Simulation summary

When the reaction Ru(CO)3(tmm·H)* + H2 → Ru(CO)2(tmm·H)(H2)* + CO on β-Si3N4(0001) with 6.0 OH and 6.0 NH per nm², carrying the product of O-H* + Ru(tmm)(CO)3 → O-Ru(CO)3(tmm·H)* (1.50 nm² cell) is calculated with rev-vdW-DF2//r2SCAN+rVV10 (remark: not checked against measurements; a lower path may exist; the ligand could probably leave far faster unaided; the slab has a lower form), the activation barrier (from the adsorbed state) is 1.16 eV and the transition-state energy (relative to the separated reactants) is 1.09 eV.
We ran HSE06-D3(BJ)//r2SCAN+rVV10 with a ωB97M-V cluster correction on the etch step (*O)3SiF + COF2(g) → (*O)2SiF2 + *OCOF (COF2 breaking the Si-O back bond) on hydroxylated α-cristobalite SiO2(101) (4.9 OH/nm², single silanols) (1.63 nm² cell) (remark: r2SCAN+rVV10 missed its lab check on barriers) and found that its activation barrier (from the adsorbed state) is 2.05 eV, its transition-state energy (relative to the separated reactants) is 1.63 eV and its reverse barrier is 1.55 eV.
We ran RPBE//r2SCAN+rVV10 on the reaction GeH2(g) + H* → GeH3* (insertion in a surface bond) at a surface Si atom on H/Si(111) (1.15 nm² cell) (remark: not checked against measurements; a lower path may exist) and found that its activation barrier (from the adsorbed state) is 0.11 eV, its transition-state energy (relative to the separated reactants) is -0.23 eV and its reverse barrier is 1.42 eV.
We ran HSE06-D3(BJ)//r2SCAN+rVV10 with a ωB97M-V cluster correction on the etch step H2O2(g) → H2O (near the surface, with no covalent bond to it) + O (on the site's own Si and its neighbour Ge), with the surface's Si-Ge (the named bond) parted (the first reaction of H2O2 near the Si-Ge dimer bond of (*Ge)(*GeH)(*Si)SiH) on Si0.5Ge0.5(100)-(2×1) slab with every dimer atom bonded to a single H (at a site where one Si atom starts bonded to H at 1.49, Si at 2.36, Ge at 2.40, Ge at 2.45 Å, 1.22 nm² cell) (remark: r2SCAN+rVV10 missed its lab check on barriers; another bond may react more easily; one random arrangement of the alloy) and found that its activation barrier (from the adsorbed state) is 1.32 eV, its transition-state energy (relative to the separated reactants) is 1.08 eV, its reverse barrier is 5.91 eV and its overall barrier (largest rise from any state to a later one) is 1.32 eV.
We ran rev-vdW-DF2//r2SCAN+rVV10 on the reaction SiMe3(NMe2) → SiMe3* + NMe2* (SiMe3(NMe2) = (dimethylamino)trimethylsilane) on H/Ru(0001) (θ = 1 ML, fcc hollows) (1.01 nm² cell) (remark: r2SCAN+rVV10 missed its lab check on barriers) and found that its activation barrier (from the adsorbed state) is 2.31 eV and its transition-state energy (relative to the separated reactants) is 1.70 eV.
When the reaction Br* + H* → HBr(g) (recombinative desorption) at two bonded surface atoms (Si-Br and C-H) on otherwise H-saturated 4H-SiC(11-20) (1.07 nm² cell) is calculated with r2SCAN+rVV10 (remark: this method missed its lab check on barriers; the saddle may be that of another motion), the activation barrier is 3.71 eV, the reverse barrier (from the adsorbed products) is 0.06 eV and the overall barrier (largest rise from any state to a later one, desorption included) is 4.02 eV.
We ran HSE06-D3(BJ)//r2SCAN+rVV10 on the reaction SiH2Cl2(g) → SiH2Cl* + Cl* (dissociative adsorption) at the two atoms of one dimer (bare Si and bare Si) on otherwise H-terminated Si0.25Ge0.75(001)-(2×1) (2.51 nm² cell) (remark: r2SCAN+rVV10 missed its lab check on barriers; one random arrangement of the alloy) and found that its activation barrier (from the adsorbed state) is 0.13 eV, its transition-state energy (relative to the separated reactants) is -0.47 eV, its reverse barrier is 2.06 eV and its overall barrier (largest rise from any state to a later one) is 0.13 eV.
When the reaction O-H* + HfCl4 → O-HfCl3* + HCl (first ligand exchange) on OH-terminated amorphous InGaZnO4 (6.9 OH/nm²) (1.16 nm² cell) is calculated with RPBE//r2SCAN+rVV10 (remark: r2SCAN+rVV10 missed its lab check on barriers; a more strongly bound state lies off this path; one patch of a glass that a learned potential made), the activation barrier (from the adsorbed state) is 0.90 eV and the overall barrier (largest rise from any state to a later one, desorption included) is 0.90 eV.
When the reaction InCp → C5H4In* + H* (by C-H scission; InCp = (cyclopentadienyl)indium) on bare Mo(110) (1.12 nm² cell) is calculated with RPBE//r2SCAN+rVV10 (remark: r2SCAN+rVV10 missed its lab check on barriers; a higher saddle may lie on the way; the adsorbed molecule has a nearly broken bond), the activation barrier (from the adsorbed state) is 0.41 eV.
We ran r2SCAN+rVV10 on the reaction Zr(NMe2)4 → C8H23N4Zr* + H* (by C-H scission; Zr(NMe2)4 = tetrakis(dimethylamido)zirconium) on Co(0001) (clean surface) (0.84 nm² cell) (remark: this method missed its lab check on barriers; crowded by its periodic images) and found that its activation barrier (from the adsorbed state) is 0.63 eV and its transition-state energy (relative to the separated reactants) is -2.13 eV.
When the ligand transfer F* + SiCl(CH3)3 → Cl* + SiF(CH3)3, which hands Cl to a top La atom (originally bonded to 9 F) on LaF3 surface with (0001) orientation (1.33 nm² cell) is calculated with ωB97M-V//r2SCAN+rVV10 (remark: r2SCAN+rVV10 missed its lab check on barriers), the activation barrier (from the adsorbed state) is 0.71 eV, the transition-state energy (relative to the separated reactants) is 0.06 eV and the reverse barrier (from the adsorbed products) is 0.37 eV.
When the reaction MoF6 → MoF5* + F* on a-TiO2 with a surface OH coverage of 4.1 per nm² (1.46 nm² cell) is calculated with ωB97M-V//r2SCAN+rVV10 (remark: r2SCAN+rVV10 missed its lab check on barriers; a lower path may exist; one patch of a glass that a learned potential made), the activation barrier (from the adsorbed state) is 0.56 eV and the transition-state energy (relative to the separated reactants) is -0.42 eV.
When the ligand transfer F* + Al(CH3)3 → CH3* + AlF(CH3)2, which hands CH3 to a top Zr atom (originally bonded to 6 F) on (100) surface of β-ZrF4 (1.54 nm² cell) is calculated with HSE06-D3(BJ)//r2SCAN+rVV10 (remark: r2SCAN+rVV10 missed its lab check on barriers; a higher saddle may lie on the way; a lower path may exist), the activation barrier (from the adsorbed state) is 0.18 eV, the transition-state energy (relative to the separated reactants) is -1.13 eV, the reverse barrier (from the adsorbed products) is 0.46 eV and the overall barrier (largest rise from any state to a later one, desorption included) is 1.82 eV.
When the reaction 2 N (adatoms) → N2(g) (desorption of a group V dimer) at two adatoms in neighbouring hollows (bare N and bare N) on clean GaN(0001) with N adatoms, strained by +3.0% in its plane (not counting the cost of moving one adatom there from the 2×2 pattern, 1.11 nm² cell) is calculated with rev-vdW-DF2//r2SCAN+rVV10 (remark: not checked against measurements; a spin crossing wasn't calculated; the surface rearranged as it relaxed), the activation barrier is 2.40 eV.
We ran r2SCAN on r2SCAN+rVV10 geometries on the reaction Si-O + NH3 → Si-NH2 + H-O of one molecule with one Si-O bond in hydrogen-free a-SiOC containing 9 at.% carbon (Si42C10O64 cell) (at the bond with the lowest transition state found) (remark: barely checked against measurements; the glass is a bond-switching model; probably about 0.2 eV too low, to judge by coupled cluster on molecules; includes the molecule's move from another atom, where it may react more easily) and found that its activation barrier (from the molecule's lowest state beside the bond) is 0.75 eV.
We ran optB88-vdW//r2SCAN+rVV10 on the reaction OH* + Hacac → acac* + H2O (Hacac = acetylacetone (enol)) on non-crystalline RuO2 skin on Ru(0001) carrying 3.8 OH groups per nm² (native oxide of ruthenium, modelled) (1.57 nm² cell) (remark: r2SCAN+rVV10 missed its lab check on barriers; an unconfirmed saddle; its electronic state is in doubt; one patch of a glass that a learned potential made) and found that its activation barrier (from the adsorbed state) is 0.73 eV and its transition-state energy (relative to the separated reactants) is -0.48 eV.